Computed values

α-cristobalite SiO$_2$(101) surface with 4.9 single silanol groups per nm², band of the Si-O stretch of OH bonded to Si (mixed with the motion of the slab's own bonds; one mode per cell) at the reacting site after the step O-H* + InMe3 → O-InMe2* + CH4, slab model with a cell area of 1.6 nm² by r2SCAN+rVV10 (remark: the product may have lower forms) => mean length of the stretching bonds 1.628 Å, Cartesian force constant between the bond's two atoms (along the bond) 26.3 eV/Å², share of the named motion in the band 77 %
clean Si(111)-2×2 with adatoms, band of the antisymmetric Si-H stretch of SiH2 bonded to Cl and Si (one mode per cell) at the reacting site after the step SiH2Cl2(g) → SiH2Cl* + Cl* (at an adatom and the nearest rest atom (bare Si and bare Si)), 1.5 nm² cell by DFT-PBEsol (remark: the product may have lower forms) => mean length of the stretching bonds 1.498 Å
β-Si3N4(0001) with 6.0 NH2 and 6.0 NH per nm², band of the antisymmetric N-H stretch of weakly hydrogen-bonded NH2 bonded to Si (2 modes per cell) at the reacting site before the step N-H* + SiH3(NiPr2) → N-SiH3* + HNiPr2, 1.5 nm² cell by r2SCAN+rVV10 => mean length of the stretching bonds 1.011 Å, Cartesian force constant between the bond's two atoms (along the bond) 41.9 eV/Å², hydrogen-bond length from H to N 2.24 Å